Simulation summary

a-Si3N4 with 4.3 NH2/nm² and 4.3 NH/nm², reaction C2F3O2* + H* → CHF3 + CO2* at a full inhibitor layer of CF3COOH (bound by CF3COOH + NH2* → C2O2F3* + NH3; 3.4 per nm²), A = 1.16 nm² per cell
functional: transition-state theory on rev-vdW-DF2//r²SCAN+rVV10
remark: r2SCAN+rVV10 missed its lab check on layers' densities and losses; its edge-sharing tetrahedra may be unusually reactive; one patch of a glass that a learned potential made; the loss may only thin the layer; the slab has a lower form
log10 of the net rate per site in s⁻¹, ignoring competing reactions (150 °C): -18.1
log10 of the net rate per site in s⁻¹, ignoring competing reactions (250 °C): -12.0
log10 of the net rate per site in s⁻¹, ignoring competing reactions (350 °C): -7.9
log10 of the net rate per site in s⁻¹, ignoring competing reactions (450 °C): -4.9

amorphous SiO2 with 4.1 OH/nm², reaction O-H* + RuO4 → O-RuO3(OH)* at a full inhibitor layer of butanoic acid (bound by nPrCOOH + OH* → C4H7O2* + H2O; 3.4 per nm²), less one molecule per cell,, 1.45 nm² supercell, gas pressure 10 Pa
functional: transition-state theory on r²SCAN+rVV10
remark: not checked against measurements; one patch of a glass that a learned potential made; the product can fall back, so it assumes a further step that takes 1 s; the slab has a lower form; with estimated vibrations
log10 of the net rate per site in s⁻¹, ignoring competing reactions (150 °C): -20.6
log10 of the net rate per site in s⁻¹, ignoring competing reactions (250 °C): -19.0
log10 of the net rate per site in s⁻¹, ignoring competing reactions (350 °C): -17.9